Si<sub>2</sub>N<sub>2</sub>O (No. 36), Cr atom occupying a Si lattice site (Cr<sub>Si</sub>), 0 charge state, S = 1, near-C1 symmetry; DD-PBE0 on HSE06 geometries; net spin on all the Cr atoms: 1.92 electrons; net spin on all the N atoms: 0.01 electrons; net spin on all the O atoms: 0.02 electrons; net spin on all the Si atoms: 0.05 electrons